Simulation summary

We ran r2SCAN ΔSCF on r2SCAN+rVV10 geometries on an N atom (in C6H8N, which has no bond to the surface; bonded to 3 H and C; donating 3 H bonds to O) of reacted aniline (turned into C6H8N (with H from the slab, with no bond to the surface)) on GaN(0001) with three OH and one H₂O per four outermost Ga atoms, one on each (adsorbed at a surface density of 0.95 × 10¹⁴ per cm²) (remark: its lab check passed, but had no case like this; the slab has an unscreened polarization field; the surface is metastable, as it has a lower form; other products may be lower) and found that its final-state contribution to the N 1s core-level shift relative to the substrate peak is 1.94 eV.